Compound	Symmetry	System	Theory	Remark	(1+/0) donor level above the valence band [eV]	(1+/0) donor level below the conduction band [eV]	(0/1-) acceptor level above the valence band [eV]	(0/1-) acceptor level below the conduction band [eV]
alpha-AlF3	R-3c	Sn on Al's site	r²SCAN with HSE06 band edges	the host's gap may be too narrow; this method missed its lab check	6.46	4.05	6.80	3.72